Simulation summary

## amorphous InGaZnO4 of low density (5.53 g/cm³), Zn atom (bonded to 4 O; 3.67 Å from the defect) at an O vacancy (charge +2; the missing O was bonded to 2 In and 1 Zn; nearest metals In at 2.2 Å, In at 2.4 Å, Zn at 2.6 Å, Zn at 3.7 Å and Zn at 3.7 Å)
r2SCAN results
remark: such values missed their lab check; a learned potential made the glass
quadrupole coupling C_Q of ⁶⁷Zn: -21.1 MHz
field-gradient asymmetry η: 0.64